Simulation summary

Compound  Space group  System  Functional  Result
AgIn3  R-3m  -  DFT-r2SCAN  shear modulus μ 14 GPa; E 38 GPa
CaCd<sub>4</sub>Te<sub>5</sub>  I-4m2  -  r2SCAN+rVV10  heat of formation -0.7 eV per atom
barium digermanate  C2/c  -  r2SCANh  heat of formation -2.2 eV per atom
Na7Cd2  P-3m1  (12-33) surface  r2SCAN+rVV10  specific surface energy 0.4 J m⁻²
Sc<sub>2</sub>MgGa<sub>2</sub>  P4/mbm  -  r2SCAN with the coupling to phonons  electronic heat capacity coefficient calculated with r2SCAN, after any correction for spin-orbit interaction 10.47 mJ/(mol K²)
Rb<sub>2</sub>AgScF<sub>6</sub>  Fm-3m  gap: HSE06, wavelength: 193, thickness: 500  DFT-r2SCAN  calculated Kane energy at the minimum direct band gap 0.00 eV
LaPtI  P-3m1  -  DFT-r2SCAN  density ρ 7.56 g/cm³; energy above the lowest-energy combination of other phases -28 meV per atom; cohesive energy of the solid 5.11 eV per atom
NiTi<sub>2</sub>O<sub>5</sub>  Cmcm  -  r2SCAN with the gap of HSE06, with independent particles  extinction coefficient k of the film at 193 nm 1.01; Re(ñ) of the film at 193 nm 2.64; thickness for OD 3 at 193 nm 102 nm